{"compound": "AsH3 on α-cristobalite SiO2 (101) with 4.9 CH3 groups bonded to Si per square nanometre", "system": "coverage 0.61 per nm², intact", "method": "RPBE-D3//r2SCAN+rVV10", "remark": "not checked against measurements", "adsorption energy, defined as E(adsorbate/surface) − E(surface) − E(free adsorbate) [eV]": -0.21}
{"compound": "orthorhombic Hf0.5Zr0.5O2 capacitor with TiN(111) electrodes and an excess of 5.6 oxygen atoms per nm²", "system": "added Cl atom (bonded to 3 Ti at 2.43 to 2.56 Å and 3 Zr at 2.52 to 3.10 Å; 1.6 Å into the orthorhombic Hf0.5Zr0.5O2 from the electrode's outer plane that the polarization points away from) at Cl on O's site (1.6 Å into the orthorhombic Hf0.5Zr0.5O2 from the electrode's outer plane that the polarization points away from) in a stack", "method": "r²SCAN", "remark": "one small model of the interface; the oxide has a head-to-head domain wall", "net atomic charge of Cl from Bader analysis of the ground state [e]": -0.82, "core-hole-induced increase in on-site electron occupation for bands within about 1 eV of EF": 0.05}
{"compound": "rutile-type TiO2 with 2 substitutional Al on the Ti sublattice and 1 vacancy on the O sublattice per 8-formula-unit cell", "system": "lowest arrangement found, (101) film clamped to the lattice of SnO2, space group P1, the ideal rutile cell's axes, single domain at 0 K and fixed strain", "method": "PBEsol", "remark": "the same calculation in r2SCAN+rVV10 missed its lab check; the cell is polar, so this may be a frozen ferroelectric's response; undoped rutile TiO2 comes out much too soft", "smallest principal value of the zero-frequency dielectric tensor": 16.5, "intermediate principal static dielectric constant": 49.1, "largest principal component of the total (electronic + ionic) static dielectric tensor": 107}
{"compound": "low-density amorphous structure of InGaZnO4 at 5.53 grams per cubic centimetre", "system": "O atom (bonded to 1 In, 1 Ga and 1 Zn; 3.23 Å from the defect) at interstitial H (charge +1; as a hydroxyl; nearest metals Ga at 2.3 Å, Ga at 2.3 Å, Zn at 2.5 Å, In at 2.9 Å and In at 3.0 Å)", "method": "r²SCAN", "remark": "not checked against measurements; a learned potential made the glass; includes a lasting rearrangement of the glass; without the cell's charged background, about 0.2 eV higher per unit of positive charge; with the core hole its sign may differ", "initial-state O 1s core-level binding energy shift relative to the O average in the defect-free film [eV]": -0.37, "initial-state O 1s core-level shift (CLS) from the same atom's binding energy in the pristine structure [eV]": -0.11}
{"compound": "ZrO2:Ce (Pca2₁, Ce on 6.25% of cation sites)", "system": "(111) film at 0% biaxial strain, one quasi-random Zr30Ce2O64 cell, single domain, axis 1 the long one and 3 along the polarization as counted from fluorite", "method": "LDA", "remark": "not checked against measurements", "C11 [GPa]": 388, "C22 [GPa]": 390, "C33 [GPa]": 371, "C23 [GPa]": 136, "C13 [GPa]": 131, "C12 [GPa]": 164}
{"compound": "gas-phase dissociative ionization e⁻ + MoO2EtCl → Mo(O)EtCl⁺ + O + 2 e⁻", "method": "CCSD(T)//ωB97X-D3(BJ)", "remark": "not checked against measurements; some of this molecule's thresholds have a large triples correction", "thermochemical threshold Eth(0 K) [eV]": 14.06}
{"compound": "SiMe3F adsorbed on Si(111), with one H on each top Si atom", "system": "coverage 0.87 per nm², intact", "method": "HSE06-D3//r2SCAN+rVV10", "remark": "not checked against measurements", "adsorption energy, defined as E(adsorbate/surface) − E(surface) − E(free adsorbate) [eV]": -0.37}
{"compound": "Ru(acac)3 adsorbed on Ru(0001), with a quarter layer of O in hcp hollows (2×2)", "system": "coverage 0.57 per nm², intact", "method": "r2SCAN+rVV10", "remark": "partly dissociated, with a bond stretched by over 18%", "shortest bond from adsorbate O to surface Ru [Å]": 2.06, "shortest bond from adsorbate Ru to surface O [Å]": 2.01, "largest Δd(Ru-O) on adsorption [Å]": 1.559, "largest Δd(C-O) on adsorption [Å]": 0.041, "largest change in C–C bond distance upon adsorption [Å]": -0.028}
{"compound": "oxidative reaction between the HO2⁻ ion and the Si–H bond of Si(SiH3)2F–H (a molecular model of silicon) in aqueous medium", "system": "3 further explicit waters, etchant at 1 mol/L, multistep oxidation", "method": "ωB97M-V/SMD//B3LYP-D4", "remark": "this method missed its lab check; probably too high, as this functional overestimates saddles with a long O-O bond", "gas-phase electronic contribution to ΔG‡ at 25 °C [kJ/mol]": 70.4, "continuum solvation term of the activation Gibbs energy ΔG‡ at 25 °C [kJ/mol]": 7.6, "zero-point energy contribution to the Gibbs free energy of activation at 25 °C [kJ/mol]": -9.2, "thermal enthalpy term ΔH‡_therm of the Gibbs energy of activation at 25 °C [kJ/mol]": -0.1, "entropic barrier −TΔS‡ at 25 °C [kJ/mol]": 0.0}
{"compound": "oxidation of the silicon model compound Si(SiH3)2F–H at the Si–H bond with AcOOH in water", "system": "3 further explicit waters, etchant at 1 mol/L, multistep oxidation", "method": "PBE0-D3(BJ)/SMD//B3LYP-D4", "remark": "this method missed its lab check", "relative Gibbs energy of the pre-reactive complex (25 °C, separated reactants as zero) [kJ/mol]": 26.7, "Gibbs free energy of the first transition state (Si-O bond formation and 2 H transfers) relative to the separated reactants at 25 °C [kJ/mol]": 39.1, "G_rel of the intermediate (adduct, 25 °C, separated reactants as reference) [kJ/mol]": 38.9, "TS2 free energy relative to the sum of the isolated reactants (H-O forms as Si-H and O-O break with H transfer, T = 25 °C) [kJ/mol]": 71.3, "Gibbs free energy of the product complex relative to the separated reactants at 25 °C [kJ/mol]": -418.6}
{"compound": "gas-phase reaction AsH2(NHMe) → AsH3 + HN=CH2", "method": "transition-state theory on CCSD(T)//PBE0-D3(BJ)", "remark": "not checked against measurements", "base-10 logarithm of the high-pressure limiting rate constant (in s⁻¹) at 200 °C": -16.2, "base-10 logarithm of the high-pressure limiting rate constant (in s⁻¹) at 300 °C": -11.1, "base-10 logarithm of the high-pressure limiting rate constant (in s⁻¹) at 400 °C": -7.5}
{"compound": "one N atom replacing one O atom in amorphous In-Ga-Zn oxide (In:Ga:Zn atomic ratio 1:2:1)", "system": "at an O site originally bonded to Zn at 1.93 Å, Zn at 1.94 Å, Zn at 2.01 Å, Ga at 2.02 Å", "method": "HSE06", "remark": "a learned potential made the glass; not checked against measurements, and a related check on crystals missed; one site in one model", "(+1/-1) defect level above the top of the valence band [eV]": 1.68}